Task: estimate the r²SCAN result for VCu2Ge (vanadium copper germanide) (#139).
Answer: electronic density of states near the Fermi level (within about 0.2 eV) 0.788 states/eV per atom and mean Fermi speed 3.676 10⁵ m/s

Q: What does r²SCAN give for AgMn2GaSe4 (silver manganese gallium selenide) (#121) (on the lattice of AgZn2GaSe4)?
A: The maximum site-projected spin moment is 4.386 μB.